DFT results

## Si(100)-(2×1) with the dangling bond of every dimer atom saturated by one H, surface Si atom (bonded to 2 Si, and to 2 F of the adsorbate; level with the adsorbate-free surface's top heavy atom) beside reacted SF6 (split into F4S (with no bond to the surface) and 2 × F (on Si)), areal coverage of 0.85 per square nanometer
PBEsol ΔSCF on r²SCAN+rVV10 geometries results
remark: its lab check passed, but had no case like this; other products may be lower
Si 2p3/2 binding energy (referenced to the vacuum level of the adsorbate-free surface, calibrated to one measured line): 106.11 eV
ΔE_B(Si 2p3/2) relative to the substrate line: 2.12 eV